[rev-vdW-DF2] I in place of one Ti atom 1.1 Å below the Si/Ti-terminated Ti5Si3(0001) surface (remark: this method missed its lab check on pure metals; metastable, as a structure with a displaced host atom lies over 1 eV lower): I-for-Ti substitutional energy with μ(I) = E(HI, gas) − ½E(H2, gas) and μ(Ti) = E(solid Ti) per atom = 4.12 eV, E_seg (vs. equivalent site 3.8 Å deep, negative when this site is preferred) = -1.11 eV
[harmonic transition-state theory on RPBE//rev-vdW-DF2] H2(a) → 2 H(a) over Mo(110) predosed with F to 7.1 atoms/nm², supercell area of 1.12 nm² (remark: the layer rearranges into a higher form than its reference, and a lower one may exist; the saddle has no imaginary mode on a rigid slab; the saddle is mainly another motion than the bond's breaking; the reactant is unbound in this method, so this means little): log10 of the rate constant of the forward reaction in s⁻¹ at 200 °C = 11.1, log10 of the rate constant of the forward reaction in s⁻¹ at 300 °C = 11.5, log10 of the rate constant of the forward reaction in s⁻¹ at 400 °C = 11.7
[B2GP-PLYP-D3(BJ)//ωB97X-D3(BJ)] the gas-phase dissociative electron attachment e⁻ + BiOCl → BiO⁻ + Cl (remark: not checked against measurements): thermochemical threshold Eth(0 K) = 1.68 eV
[optB88-vdW//rev-vdW-DF2] SiH3N(CH3)2 adsorbed on the Ni/Si-terminated NiSi(111) surface (remark: the same calculation in rev-vdW-DF2 missed its lab check on binding energies; some starts fell apart, so it may be short-lived): Gibbs adsorption energy within the harmonic approximation at 200 °C and 10 Pa = 0.19 eV, Gibbs adsorption energy within the harmonic approximation at 300 °C and 10 Pa = 0.47 eV, Gibbs adsorption energy within the harmonic approximation at 400 °C and 10 Pa = 0.74 eV
[r2SCAN] an O vacancy near the interface of amorphous HfO2 on amorphous In2O3, 6.5 Å into the amorphous In2O3 from interface 1, at a site bonded to 4 In (remark: one site in one model; one charge is only metastable; the glass itself may hold the carrier; a charge may be bound only by the small cell; a lower structure may be missing; the same calculation in HSE06 missed its lab check): ε(+2/+1) − E_VBM, a-In2O3 = 1.67 eV
[B2GP-PLYP-D3(BJ)//ωB97X-D3(BJ)] gas-phase dissociation PdCp(allyl) → PdCp + allyl (remark: not checked against measurements; a structure keeps a stray imaginary mode): bond dissociation energy at 0 K = 3.35 eV
[r²SCAN+rVV10] β-Si3N4(0001) with 6.0 NH2 and 6.0 NH per nm², after adsorbing 0.7 HCl per nm², reaction HCl(g) → HCl(surface, split or whole), 1.50 nm² supercell (remark: not checked against measurements): mean energy of reaction for building up this coverage from zero = -1.07 eV
[r²SCAN-D4//PBE0-D3(BJ)] gas-phase reaction WF3(OH)3 → WF2(OH)3 + F: bond dissociation enthalpy at 298 K = 488.9 kJ mol⁻¹
[PBE0-D3(BJ)/SMD//B3LYP-D4] aq. reaction forming Si(OH)4 plus Zr(OH)4 from H2O plus Zr(OH)3(OSi(OH)3), undissociated species, c = 1 mol/L, pure H2O as implicit solvent only (remark: checked against only a few measurements): ΔG of reaction (25 °C) = 13.3 kJ mol⁻¹
[r²SCAN+rVV10] atomic O on the (2×1)-reconstructed germanium (100) surface whose dimers each carry one OH and one H, with OH always on the same side of the row, coverage of 0.78 nm⁻² (remark: a bond of the surface opens): shortest adsorbate–surface O–Ge distance = 1.79 angstrom
[scalar-relativistic LDA] He + Si system (two neutral atoms in free space), CM-frame energies, classical scattering off the repulsive wall of the lowest electronic state found (remark: not checked against measurements): σm at 100 eV = 1.10 Å², σm at 300 eV = 0.481 Å², σm at 1000 eV = 0.144 Å², σm at 3000 eV = 0.0413 Å²
[CCSD(T)//ωB97X-D3(BJ)] the gas-phase dissociative ionization e⁻ + CHF2CF2 → C2HF3⁺ + F + 2 e⁻, parent molecule: 1,1,2,2-tetrafluoroethyl radical (remark: not checked against measurements): thermochemical threshold Eth(0 K) = 12.57 eV
[B3LYP-D4/C-PCM] first transition state in the aqueous cleavage of the Ge-O bond of Ge(OH)3-OH by H3PO4, 3 further explicit waters, etchant at 1 mol/L, associative path; at this point: Ge-O forms and H transfer: germanium–oxygen separation along the bond to the leaving group = 1.789 angstrom, absolute value of the imaginary frequency = 749 1/cm, germanium–oxygen separation along the forming bond = 2.058 angstrom, angle between the forming bond and the leaving-group bond = 85 °
[ωB97M-V//ωB97X-D3(BJ)] gas-phase F-loss channel CF3SO3H⁻ → CF2SO2OH⁻ + F (parent anion made up of loosely bound fragments), parent molecule: trifluoromethanesulfonic acid (remark: not checked against measurements): ΔE_diss(0 K) = 4.33 eV
[rev-vdW-DF2] SiHN(C(CH3)(NCH(CH3)2))(CH(CH3)2) adsorbed on Ni-terminated δ-Ni2Si(100) (axes b < a < c): shortest N-Ni distance (adsorbate N, surface Ni) = 1.98 angstrom, shortest H-Ni distance (adsorbate H, surface Ni) = 1.59 angstrom, shortest Si-Ni distance (adsorbate Si, surface Ni) = 2.15 angstrom, shortest adsorbate-surface Si-Si bond length = 2.74 angstrom, longest C-C bond length in the adsorbate = 1.53 angstrom, longest carbon-nitrogen bond length in the adsorbate = 1.49 angstrom
[r2SCAN] amorphous InGaZnO_x (In/Ga/Zn molar ratio 3/2/1), O atom (bonded to 2 In and 1 Ga; 3.19 Å from the defect) at interstitial H (charge -1; as a hydroxyl; nearest metals Zn at 2.3 Å, In at 2.5 Å, Ga at 2.6 Å, In at 2.8 Å and In at 3.4 Å) (remark: not checked against measurements; a learned potential made the glass; it may ionize in a larger cell; metals trap two of the electrons, and in HSE06 such forms are almost never as stable as charge +1; without the cell's charged background, about 0.2 eV higher per unit of positive charge; with the core hole its sign may differ): initial-state O 1s core-level shift (CLS) from the mean O binding energy in the defect-free film = -0.41 eV, ΔEB(O 1s, initial state) with respect to the same site in the defect-free cell = 0.06 eV
[rev-vdW-DF2] Pd lattice-matched in-plane to an Nb(110) substrate (remark: the same calculation in r2SCAN+rVV10 missed its lab check on wetting): wetting energy per atom for monolayer 1 (relative to unstrained bulk metal, negative if wetting is favorable) = -0.94 eV, per-atom energy of added monolayer 2 with the unstrained bulk metal as zero = 0.27 eV, per-atom energy of added monolayer 3 with the unstrained bulk metal as zero = 0.16 eV, change in surface energy on adding the first monolayer, relative to the bulk metal = -1.96 J m-2, binding energy per atom of the first monolayer relative to free atoms (positive = bound) = 4.96 eV, burial energy per atom of the first monolayer, below the substrate's top layer = 0.73 eV
[rev-vdW-DF2//r²SCAN+rVV10] Cl-passivated Si(001)-(2×1), reaction SiH2(g) + Cl* → SiH2Cl* (insertion in a surface bond) at a surface Ge atom next to Ge, 2.36 nm² supercell (remark: not checked against measurements; a structure isn't fully relaxed): E_ads before reaction (negative = bound) = -1.79 eV, energy of reaction, from isolated reactants to product = -3.03 eV
[r²SCAN on r²SCAN+rVV10 geometries] 1 ML H(fcc)/Ru(0001), surface Ru atom (bonded to 2 H and 9 Ru; level with the adsorbate-free surface's top heavy atom; one of 3 alike) beside reacted SiMe2(NMe2)2 (turned into C6H19N2Si (with H from the slab, with no bond to the surface)), surface coverage 0.99 nm⁻² (remark: other products may be lower): ground-state Bader charge of Ru = 0.06 e, q_Bader(Ru) with the core hole (hole charge included) = -0.24 e
[r2SCAN] reduced-density amorphous InGaZnO4 (ρ = 4.75 g cm⁻³), In atom (neighbours O at 1.99, 2.02, 2.15 and 2.24 Å; nearest metal Ga at 2.90 Å; 2.22 Å from the defect) at an O vacancy (charge +2; the missing O was bonded to 2 In and 1 Ga; nearest metals In at 2.2 Å, Ga at 2.3 Å, Zn at 2.8 Å and In at 3.3 Å) (remark: such values missed their lab check, which had only other elements; a learned potential made the glass; includes a lasting rearrangement of the glass): ¹¹⁵In nuclear quadrupole coupling constant (C_Q) = 610 MHz, EFG tensor asymmetry = 0.82
[ωB97M-V//ωB97X-D3(BJ)] the gas-phase dissociation BiBr2 → BiBr + Br (remark: not checked against measurements): bond dissociation energy at 0 K = 2.19 eV
[PBEsol ΔSCF on r²SCAN+rVV10 geometries] Si(100)-(2×1):H with H–Si–Si–H dimers, C atom (in C2H5O; bonded to 3 H and C) of reacted MeCHO (turned into C2H5O (with H from the slab, on Si)), surface coverage 0.85 nm⁻² (remark: not checked against measurements; other products may be lower): core-level C 1s binding-energy shift (relative to C bonded to 3 H and C in gaseous MeCHO) = -1.83 eV
[rev-vdW-DF2 on r²SCAN+rVV10 geometries] amorphous Ta2O5, one N2 molecule, at one cell's bottleneck, in a ring of 5 Ta and 5 O atoms, centred 1.58 Å from the nearest atom of the undisturbed glass, closest contact N to O 2.21 Å (remark: not checked against measurements; a learned potential made the glass; bonds of the glass change): permeation activation energy EP (maximum along the most favorable pathway through the glass, measured from the free gas) = 3.89 eV, migration energy Em (deepest site to the peak of the lowest-barrier path across the glass) = 3.05 eV
[r²SCAN+rVV10] SiO2 in the amorphous state, reaction Si-O + H2O → Si-OH + H-O of one molecule with one Si-O bond, at one 1.65 Å bond picked for a low product, with the attacked Si bonded to 4 O, and the leaving O to 2 Si at an angle of 157° to the bond, in the product (remark: a learned potential made the glass): net atomic charge on the attacked Si (Bader) = 3.26 e, Bader charge on the leaving O atom = -1.50 e, Bader charge of the molecule-derived O = -1.47 e, AIM charge on the hydrogen atom being transferred = 0.68 e
[LDA] wurtzite-structure GaN containing 12.5 at.% calcium and 12.5 at.% silicon relative to total cations, stress-free, one Ga36Ca6Si6N48 SQS, most favourable unconstrained ferroelectric reversal path identified in a cell of 48 f.u. (remark: not checked against measurements): ferroelectric switching barrier = 89.3 meV per formula unit
[CCSD(T)//ωB97X-D3(BJ)] Cl-atom loss on electron ionization of gaseous SiClBrI2 (products: SiBrI2⁺ + Cl + 2 e⁻) (remark: not checked against measurements): thermochemical threshold Eth(0 K) = 11.65 eV
[harmonic transition-state theory on rev-vdW-DF2] the reaction TaCl5* + AlCl2* → TaCl4* + AlCl3* on Al-terminated Al3Ta(110) (remark: this method missed its lab check on barriers): log10(kf/s⁻¹) at 200 °C, per site at unit coverages = 11.0, log10(kf/s⁻¹) at 300 °C, per site at unit coverages = 11.2, log10(kf/s⁻¹) at 400 °C, per site at unit coverages = 11.3
[r²SCAN+rVV10] SiF4 on hydroxylated m-HfO2 (-111) with 2.3 on-top OH, 2.3 bridging OH and 2.3 co-adsorbed H2O molecules per nm², not dissociated, surface concentration 0.76E14 cm-2 (remark: not checked against measurements; a bond of the surface opens): adsorption energy (negative if bound) = -2.02 eV
[r²SCAN-D4//ωB97X-D3(BJ)] F-atom loss on electron ionization of gaseous SnF(NH2)3 (products: Sn(NH2)3⁺ + F + 2 e⁻) (remark: not checked against measurements; a structure keeps a stray imaginary mode): thermochemical threshold Eth(0 K) = 11.65 eV
[r2SCAN] P substituting for Ti at the coincidence interface of C54 TiSi2(001) with Ti-terminated TiN(111), one solute atom per 1.38 nm², matched at 7:19 surface cells, rotated by 4.2°, TiN strained by -3.1% and -3.6%, with a the shortest axis and c the longest (remark: not checked against measurements; an idealized interface, with no sites tried inside the TiN; the host has moments that may be an artifact; the interface was relaxed in a higher electronic state; the conductor would break within itself first): surface segregation energy of a substitutional solute from bulk TiSi2 onto the TiSi2 fracture surface (< 0 when bound) = -4.86 eV
[r2SCAN] amorphous InGaZnO_x (In/Ga/Zn molar ratio 1/2/1), Zn atom (bonded to 4 O; to 5 O without the defect; 2.17 Å from the defect) at an O vacancy (charge +2; the missing O was bonded to 2 Ga and 1 Zn; nearest metals Zn at 2.2 Å, Ga at 2.3 Å, Ga at 2.6 Å, Zn at 3.3 Å and Zn at 3.5 Å) (remark: not checked against measurements; a learned potential made the glass; without the cell's charged background, about 0.2 eV higher per unit of positive charge; with the core hole its sign may differ): initial-state Zn 1s core-level shift (CLS) from the mean Zn binding energy in the defect-free film = 0.54 eV, ΔEB(Zn 1s, initial state) with respect to the same site in the defect-free cell = 0.90 eV
[LDA] parallel bilayer of GaS on H-MoTe2 in AbA BccB stacking, sites labeled bottom to top, uppercase for anions and lowercase for cations, strained to the same lattice parameter (remark: not checked against measurements): interlayer gap Δz between the interfacial atomic planes = 3.146 angstrom, electrostatic potential step Δφ across the slab (vacuum above minus below) = -38.7 mV, interlayer shear mode frequency in the rigid-layer approximation = 18.9 1/cm, interlayer breathing mode of rigid layers = 28.0 1/cm